- NbGa₃ (I4/mmm, #139), -0.8% axial strain in the [001] direction: DFT-r2SCAN (remark: doubtful) electrical resistivity at 300 K 24.8 μΩ-cm
- Sr₂Ga₂Si₂PN₅ (P1, #1): r2SCAN+SOC E_f -0.94 eV atom⁻¹